First-principles data

We ran r²SCAN on r²SCAN+rVV10 geometries on a surface O atom (bonded to Si, and to Si of the adsorbate; 0.1 Å above the adsorbate-free surface's top heavy atom) beside the adsorbed product of the step O-SiH2(NHtBu)* + OH → O-SiH(NHtBu)(OH)* + H (earlier: SiH2(NHtBu)2 binds at O-H and loses NHtBu as tBuNH2) on α-cristobalite SiO2(101) with 4.9 Q³ silanols/nm² (adsorbed at a surface density of 0.61 × 10¹⁴ per cm²) (remark: the product may have lower forms) and found that its Q_Bader of O (ground state) is -1.62 e and its Bader charge on O in the core-hole state, including the charge of the hole is -0.90 e.
When the N_{O}–Zr_{Hf} pair in m-HfO2 (-1 charge state, on the oxygen site with 4 hafnium neighbors between 2.14 and 2.25 Å) is calculated with r2SCAN meta-GGA, the O Bader charge (one atom, 3.3 Å from the defect center) is -1.35 e, the q_Bader(O) for one atom 3.5 Å from the defect center (lower of 2 distinct values at this distance) is -1.35 e, the partial charge q from Bader analysis of one O atom 3.5 Å away from the defect center, the higher in signed value of 2 types there is -1.29 e, the ⟨q_Bader⟩ over 2 O atoms at 3.9 Å from the defect centre is -1.29 e, the Hf Bader charge (one atom, 4.1 Å from the defect center) is 2.64 e and the O Bader charge (one atom, 4.1 Å from the defect center) is -1.30 e.
When a surface O atom (bonded to H and 3 Al; donating an H bond to S; 0.1 Å above the adsorbate-free surface's top heavy atom) beside reacted EtSH (split into C2H5S (on Al) and H (on O)) on Al2O3(1-102) (α phase, clean surface) (adsorbed at a surface density of 0.82 × 10¹⁴ per cm²) is calculated with r²SCAN on r²SCAN+rVV10 geometries (remark: other products may be lower), the Q_Bader of O (ground state) is -1.57 e and the Bader charge on O in the core-hole state, including the charge of the hole is -0.94 e.